Q: What does PBE+D3(BJ) give for ordered InP0.5As0.5 (P3m1)?
A: The volume per atom is 26.9 Å^3/atom.

Q: What does PET-MAD-S 1.6 (machine-learned potential) give for CuIn3As2Se2 (P-4m2)?
A: The volume per atom is 26.4 Å^3/atom.

Task: estimate the r2SCAN meta-GGA result for HgTe (P3_221) ((0001)-plane biaxial strain: +1%).
Answer: wavenumber of the lowest-lying optical phonon at the Brillouin zone centre (negative if imaginary) 21.51 cm^-1

Q: What does MACE-MPA-0 (machine-learned potential) give for ordered BaZr0.5Hf0.5O3 (P4/mmm) (initial space group P4mm)?
A: The total energy with respect to the P4/mmm structure is -0.26 meV atom⁻¹.

Q: What does DFT (PBEsol) give for Bi2SbSe3 (P-3m1)?
A: The DOS within ~0.2 eV of EF is 0.534 states/eV per atom.

Q: What does r²SCAN+rVV10 give for a sheet of ordered HfPtSe1.5S2.5 (in-plane εxx = εyy = +1.5%)?
A: The conduction band minimum below the vacuum level is 4.80 eV.

Q: What does DFT (PBEsol) give for BeHgZn2Te4 (P-4m2) (57% unlike-species pairs, Pmm2 ordering)?
A: The volume per atom is 27.9 Å^3/atom.

Task: estimate the DFT (PBE) result for SrAg4As2 (R-3m).
Answer: volume per atom 21.4 Å^3/atom